Calculations on Pb2RuNbO6 in P4/mbm with DFT (LDA) (remark: doubtful: it includes the strain energy of another functional's geometry) yield an energy relative to the I4/m order of 13.79 meV/atom.

Calculations on Pb2ZrTiO6 in P4/mbm with PBEsol+U (remark: doubtful: it includes the strain energy of another functional's geometry) yield an energy relative to the I4/m order of 8.452 meV/atom.

With DFT-PBE, we obtain for Sr2TiSnO6 in P4/mcc an energy relative to the I4/m order of 7.761 meV/atom.

Calculations on Sr2HfRuO6 in P4/mbm with DFT-PBEsol (remark: doubtful: it includes the strain energy of another functional's geometry) yield an energy relative to the I4/m order of 10.47 meV/atom.